Compound; Symmetry; System; Method; Remark; Result; measured
MnS6F2; C2/m, No. 12; two-dimensional (2D) nanosheet, 1 layer; rVV10; not the ground state; E_vac − E_VBM 4.98 eV; -
(11-20)-oriented RbTlI2 surface; R3m, No. 160; 14.7 Å film; HSE06; -; surface energy per unit area 0.12 J m⁻²; -
B2 iron monosilicide; -; indium-for-silicon substitution (InSi), 1 in 16; r2SCAN; -; "unit cell dimension a 2.752 Å; average distance from the dopant site to its 8 nearest neighbors 2.480 Å; relative change in volume per atom 2.708 %"; -
Sn4PtS3Se7; Cm; sheet, 1 layer; r²SCAN+rVV10; doubtful; electron effective mass m* 0.44 m0; -
TaPt9Cu2; P4/mmm, No. 123; -; r2SCAN; -; electronic DOS in a window of about ±0.4 eV centered on the Fermi energy 0.830 states/eV per atom; -
PdV2Te6; C2/m, No. 12; two-dimensional (2D) nanosheet, 2 layers; HSE06+D3(BJ); -; "electronic DOS in a window of about ±0.2 eV centered on the Fermi energy 0.195 states/eV per atom; spin polarisation near the Fermi level 2.69 %; largest atomic spin magnetic moment 1.874 μB"; -
HgZn3SSe3; P1; -; SCAN+rVV10; -; "theoretical widest gap in the density of states around EF 0.846 eV; theoretical HOMO-LUMO gap 0.846 eV"; -
hafnia; P42/nmc, No. 137; -; PBE0@PBE; -; theoretical bandgap energy 7.29 eV; HfO2 (monoclinic, P21/c): band gap 5.7 eV